Calculated properties

Within RPBE//r²SCAN+rVV10, the reaction GaCl3(g) → GaCl2* + Cl* (dissociative adsorption) at two neighbouring atoms of a step's edge (bare Si and bare Si) on Si(001)-(2×1):H surface with SB steps of the nonrebonded type, bare only at the reaction site (periodic surface cell, 4.73 nm²) (remark: r2SCAN+rVV10 missed its lab check on barriers; a barrierless path may exist; a higher saddle may lie on the way; a spin crossing wasn't calculated; the saddle covers only a later part of the step; the saddle covers only part of the step) is found to have a reverse barrier of 0.40 eV.